compound & symmetry & case & functional & remark & result \\
\hline
InGaTe & P3m1 & under uniaxial strain of -2% in the [0001] direction & PBEsol & - & density of states within about 0.2 eV of the Fermi level 0.334 states/eV per atom; mean Fermi velocity 8.089 10⁵ m/s; energy relative to the unstrained cell 0.628 meV/atom; uniaxial stress, positive in tension -0.405 GPa \\
CaLi2S2 & P-3m1 & - & r2SCAN+D3(BJ) & - & density 2.173 g/cm³; mean distance to the nearest neighbour 2.511 Å; lattice constant a 3.985 Å; lattice constant c 6.560 Å; mean distance from the Li site to its first shell of neighbours 2.430 Å \\
BiVO4 & Pbcn & - & r²SCAN & - & formation energy -2.11 eV/atom \\
WAg2Cu & P4/mmm & - & LDA & doubtful & density of states within about 0.2 eV of the Fermi level 0.563 states/eV per atom; mean Fermi velocity 4.587 10⁵ m/s \\